First-principles data

Calculations on IrPdTe3 [Cmc21, no. 36] with r2SCAN meta-GGA yield a mean Bader basin volume V_Bader of Pd of 18.2 Å^3, a mean Bader basin volume V_Bader of Ir of 20.9 Å^3 and a mean Bader basin volume V_Bader of Te of 26.1 Å^3.
With r2SCAN meta-GGA, we obtain for Ba3Nb2O5S2 [I4/mmm] a mean Bader basin volume V_Bader of Ba of 22.5 Å^3, a mean Bader basin volume V_Bader of Nb of 10.8 Å^3, a mean Bader basin volume V_Bader of O of 13.0 Å^3 and a mean Bader basin volume V_Bader of S of 28.1 Å^3.
Calculations on ScRh2Zn [P4/mmm] with r2SCAN meta-GGA yield a mean Bader basin volume V_Bader of Sc of 9.7 Å^3, a mean Bader basin volume V_Bader of Rh of 19.1 Å^3 and a mean Bader basin volume V_Bader of Zn of 11.4 Å^3.
Calculations on InIr2V [P4/mmm, no. 123] with r2SCAN meta-GGA yield a mean Bader basin volume V_Bader of Ir of 19.0 Å^3, a mean Bader basin volume V_Bader of V of 8.7 Å^3 and a mean Bader basin volume V_Bader of In of 14.4 Å^3.
With r2SCAN meta-GGA, we obtain for ZnGa3ON3 [P1] a mean Bader basin volume V_Bader of Zn of 10.6 Å^3, a mean Bader basin volume V_Bader of Ga of 9.3 Å^3, a mean Bader basin volume V_Bader of O of 12.9 Å^3 and a mean Bader basin volume V_Bader of N of 13.7 Å^3.
Calculations on AgBaSn2Zn [I-4m2, no. 119] with r2SCAN meta-GGA yield a mean Bader basin volume V_Bader of Ba of 28.1 Å^3, a mean Bader basin volume V_Bader of Ag of 24.1 Å^3, a mean Bader basin volume V_Bader of Zn of 19.9 Å^3 and a mean Bader basin volume V_Bader of Sn of 30.2 Å^3.
Calculations on BaCoGe [Cmme, no. 67] with r²SCAN+rVV10 yield a mean Bader basin volume V_Bader of Ba of 41.1 Å^3, a mean Bader basin volume V_Bader of Co of 14.5 Å^3 and a mean Bader basin volume V_Bader of Ge of 27.6 Å^3.
Calculations on Ni4Si7Ti4 [I4/mmm, no. 139] with r2SCAN meta-GGA yield a mean Bader basin volume V_Bader of Ti of 10.3 Å^3, a mean Bader basin volume V_Bader of Ni of 12.0 Å^3 and a mean Bader basin volume V_Bader of Si of 14.7 Å^3.